Computed values

crystal; case; theory; remark; impurity segregation energy with respect to a substitutional lattice site in bulk TiSi₂ (negative if bound) [eV]
B substitution for Si at the (011) TB of C54 TiSi₂; one solute atom per 1.13 nm², substituted for Si lying 1.1 Å from the boundary plane, a and c taken as the shortest and longest axes; DFT-r2SCAN; not checked against measurements; -0.58